Computed values

With r2SCAN meta-GGA, we obtain for Th2Ge(101) surface [I4/mcm] (4.6 Å thick) a ⟨dNN⟩ of 3.005 angstrom, a z_max − z_min of the slab's atomic positions of 2.833 angstrom and a shortest interatomic distance of 2.970 angstrom.

With DFT (PBEsol), we obtain for the (100) surface of BaMgGa3 [I-4m2] (6.8 Å film) a ⟨dNN⟩ of 2.806 angstrom, a z_max − z_min of the slab's atomic positions of 4.718 angstrom and a shortest interatomic distance of 2.589 angstrom.

With r2SCAN meta-GGA, we obtain for RuCoPbO6(11-20) surface [P312] (10.1 Å thick) (remark: doubtful) a ⟨dNN⟩ of 1.856 angstrom, a z_max − z_min of the slab's atomic positions of 10.85 angstrom and a shortest interatomic distance of 1.657 angstrom.

With HSE06 hybrid DFT, we obtain for chromium antimony trisulfide(001) surface [Pnma] (6.3 Å thick) a ⟨dNN⟩ of 2.412 angstrom, a z_max − z_min of the slab's atomic positions of 5.613 angstrom and a shortest interatomic distance of 2.344 angstrom.

With r2SCAN meta-GGA, we obtain for the (001) surface of Fe4Pt3Pd2 [C2/m] (23.0 Å film) a ⟨dNN⟩ of 2.565 angstrom, a z_max − z_min of the slab's atomic positions of 21.76 angstrom and a shortest interatomic distance of 2.436 angstrom.

With r2SCAN meta-GGA, we obtain for Ru5Rh(010) surface [Cm] (4.0 Å thick) a ⟨dNN⟩ of 2.452 angstrom, a z_max − z_min of the slab's atomic positions of 2.599 angstrom and a shortest interatomic distance of 2.415 angstrom.

With r2SCAN meta-GGA, we obtain for a 2D slab of WReSe3S a ⟨dNN⟩ of 2.468 angstrom, an out-of-plane distance between the outermost atoms of 3.513 angstrom, an a-axis length of 3.245 angstrom, a lattice parameter b of 5.691 angstrom, a S–neighbour distance averaged over the 3 closest atoms of 2.428 angstrom and a Se–neighbour distance averaged over the 3 closest atoms of 2.529 angstrom.

With DFT (PBEsol), we obtain for a (110) film of Ti5In4 (about 7 Å thick, with Sn for the outermost In) a ⟨dNN⟩ of 2.855 angstrom, an out-of-plane distance between the outermost atoms of 5.305 angstrom and a nearest-neighbor distance between a substituted site and the rest of the film of 2.923 angstrom.

With r2SCAN meta-GGA, we obtain for the (11-20) surface of BaSrZn2Sn2 [P-3m1] (6.9 Å film) a ⟨dNN⟩ of 2.892 angstrom, a z_max − z_min of the slab's atomic positions of 5.029 angstrom and a shortest interatomic distance of 2.588 angstrom.

Calculations on CdZn2SSe2(100) surface [I-4m2] (10.0 Å thick) with HSE06 hybrid DFT yield a ⟨dNN⟩ of 2.417 angstrom, a z_max − z_min of the slab's atomic positions of 8.617 angstrom and a shortest interatomic distance of 2.299 angstrom.

With HSE06 hybrid DFT, we obtain for the (100) surface of HgZn2S2Te [Imm2] (6.0 Å film) a ⟨dNN⟩ of 2.393 angstrom, a z_max − z_min of the slab's atomic positions of 4.921 angstrom and a shortest interatomic distance of 2.279 angstrom.

Calculations on Rb2TiBr4I2(010) surface [C2/m] (11.2 Å thick) with HSE06 hybrid DFT yield a ⟨dNN⟩ of 2.818 angstrom, a z_max − z_min of the slab's atomic positions of 11.25 angstrom and a shortest interatomic distance of 2.455 angstrom.

Calculations on LaMnSi(100) surface [P4/nmm] (10.0 Å thick) with DFT (PBEsol) yield a ⟨dNN⟩ of 2.490 angstrom, a z_max − z_min of the slab's atomic positions of 8.238 angstrom and a shortest interatomic distance of 2.300 angstrom.

Calculations on Ti2BN(100) surface [Cmcm] (7.8 Å thick) with r2SCAN meta-GGA yield a ⟨dNN⟩ of 1.938 angstrom, a z_max − z_min of the slab's atomic positions of 6.412 angstrom and a shortest interatomic distance of 1.728 angstrom.

Calculations on a slab cut parallel to the (001) plane of Mn3P (approx. thickness 9 Å, V instead of the outermost Mn) with DFT (PBEsol) (remark: doubtful) yield a ⟨dNN⟩ of 2.274 angstrom, an out-of-plane distance between the outermost atoms of 7.460 angstrom and a nearest-neighbor distance between a substituted site and the rest of the film of 2.358 angstrom.

With r2SCAN meta-GGA, we obtain for Sc4C2SSe(11-20) surface [P-6m2] (5.2 Å thick) a ⟨dNN⟩ of 2.281 angstrom, a z_max − z_min of the slab's atomic positions of 4.495 angstrom and a shortest interatomic distance of 2.127 angstrom.